{"compound": "W5Mo", "space_group": "P4/mmm", "system": "(101) surface, 12.0 Å film", "method": "r2SCAN+SOC", "workfunction [eV]": 4.1}